{"compound": "thiourea (CH4N2S) phase VI", "system": "at 6 GPa", "method": "rVV10", "V/N [A^3/atom]": 8.5}
{"compound": "Mg4La2AuAg intermetallic", "space_group": "Amm2", "system": "+1.2% biaxial strain in the (010) plane", "method": "PET-MAD-S 1.6 (machine-learned potential)", "V/N [A^3/atom]": 24.9}